Q: What does DFT-HSE06 give for O_i in a-In-Ga-Zn-O (In:Ga:Zn = 1:1:2) (at a site where it rests at charge 0 as a peroxide ion, with O bonded to Ga at 1.93 Å, In at 2.19 Å, and O bonded to In at 2.07 Å, Zn at 2.20 Å, Fermi level at the conduction band minimum, against ½O2) (remark: a learned potential made the glass; not checked against measurements, and a related check on crystals missed; one site in one model)?
A: The formation energy (charge 0) is 1.15 eV and the formation energy (charge -2) is -0.71 eV.

Q: What does DFT-r2SCAN give for a free-standing (010) slab, 1.84 nm thick, of nickel monosilicide (Pnma, orthorhombic) (11-atomic-layer slab, ordered N adsorption on the top side at a coverage of 3.5 × 10¹⁴ atoms/cm²)?
A: The density of states at the Fermi level (per atom of the conductor) is 0.282 states/(eV atom).